First-principles data

Task: estimate the HSE06 result for Ge₂Sn (space group Pmm2, #25).
Answer: density of states within about 0.4 eV of the Fermi level 0.046 states/eV per atom

Q: What does OFR2 give for a neutral vacant tin site (Va_Sn) in SnZn₂Zr₅ (space group Fmmm, #69) (periodic cell with 32 atoms)?
A: The density of states within about 0.4 eV of the Fermi level is 1.310 states/eV per atom.

Q: What does r2SCAN+D3(BJ)-ATM give for a neutral Al-on-In antisite (site 2 of 4) in In2Al2N3As (space group Pm) (32-atom cell)?
A: The density of states within about 0.4 eV of the Fermi level is 0.104 states/eV per atom.

Q: What does HSE06 give for Ca₅Pb₃ (space group P6₃/mcm, #193)?
A: The density of states within about 0.4 eV of the Fermi level is 0.512 states/eV per atom.

Task: estimate the LDA result for a neutral O vacancy in ScCu6O8 (space group Fm-3m) (30-atom cell).
Answer: density of states within about 0.4 eV of the Fermi level 0.447 states/eV per atom

Task: estimate the PBEsol result for Li substituting for Au (12-fold site) in Au4AgCu2 (space group Pbam) (1 in 16).
Answer: density of states within about 0.4 eV of the Fermi level 0.304 states/eV per atom

Q: What does HSE06 give for Ag substituting for Au in Sr2Pt3AuGe4 (space group P-4m2) (1 in 4)?
A: The density of states within about 0.4 eV of the Fermi level is 0.349 states/eV per atom.

Task: estimate the PBEsol result for Ir₂NiO₆ (space group P4₂/mnm, #136).
Answer: density of states within about 0.4 eV of the Fermi level 0.573 states/eV per atom, spin polarisation near the Fermi level 17.43 % and largest spin moment on one atom 0.995 μB

Task: estimate the HSE06 result for substitutional palladium on the aluminum site (Pd_Al) in AlC₂Zr₃ MAX phase (sublattice concentration 1/6).
Answer: density of states within about 0.4 eV of the Fermi level 0.257 states/eV per atom

Q: What does PBEsol give for W substituting for Cr in CrMnRh6 (space group P4/mmm) (1 in 4)?
A: The density of states within about 0.4 eV of the Fermi level is 0.958 states/eV per atom, the spin polarisation near the Fermi level is 31.27 %, the net spin moment of the cell is 13.46 μB and the largest spin moment on one atom is 3.059 μB.

Q: What does r2SCAN give for a neutral vacant titanium site (Va_Ti) in Sn₂Ti (space group Fddd, #70) (periodic cell with 36 atoms)?
A: The density of states within about 0.4 eV of the Fermi level is 0.670 states/eV per atom.

Task: estimate the r2SCAN-L result for a neutral vacant rhodium site (Va_Rh) (next to 7 Al and 1 Ti) in Al₅Rh₆Ti (space group Cmmm, #65) (periodic cell with 36 atoms).
Answer: density of states within about 0.4 eV of the Fermi level 0.379 states/eV per atom

Q: What does rev-vdW-DF2 give for Hf₂PdSi₂ (space group Immm, #71)?
A: The density of states within about 0.4 eV of the Fermi level is 0.535 states/eV per atom.

Task: estimate the PBEsol result for substitutional aluminum on the gallium site (Al_Ga) in Co₇Ga (space group Fm3̄m, #225) (sublattice concentration 1/4).
Answer: density of states within about 0.4 eV of the Fermi level 1.389 states/eV per atom, spin polarisation near the Fermi level -53.07 %, net spin moment of the cell 39.03 μB and largest spin moment on one atom 1.510 μB

Q: What does PBEsol give for a neutral platinum-on-gold antisite (Pt_Au) (next to 8 Au and 4 Pt) in Au₃Pt (space group Pmmm, #47) (periodic cell with 32 atoms)?
A: The density of states within about 0.4 eV of the Fermi level is 0.474 states/eV per atom.

Task: estimate the HSE06 result for Pd5HgAs (space group P4/mmm).
Answer: density of states within about 0.4 eV of the Fermi level 0.288 states/eV per atom